When LuSc3C3 (space group Cc) is calculated with r2SCAN+SOC (remark: doubtful: it includes the strain energy of another functional's geometry), the mixing enthalpy with respect to I-43d Sc4C3 and I-43d Lu4C3 is 8.380 meV/atom.